First-principles data

Crystal  Space group  Theory  Calculated band gap [eV]
Li2LaScCd2Sb4  P-3m1  PBEsol  0.00